triclinic Ti$_2$O$_3$ (dititanium trioxide) (space group P$\bar{1}$, No. 2) by HSE => calculated band gap 1.69 eV; vs experimental value: Ti2O3 (corundum): band gap 0.1 eV (approximate, low-temperature semiconducting phase)
rhombohedral Y$_4$MgRu$_2$Ag (space group R$\bar{3}$m, No. 166) by r²SCAN => formation energy -0.27 eV/atom